## In3Al2N5 (space group R-3m), neutral N vacancy (site 1 of 3), 70-atom cell, from the pure elements
PET-OMat-S (machine-learned potential) results
formation energy E_f: 1.61 eV

## La4N2Se3 (space group C2/c), Sb substituting for Se (14-fold site), 1 in 12
r2SCAN+D4 results
remark: doubtful: it includes the strain energy of another functional's geometry
ΔE_sub: 3.54 eV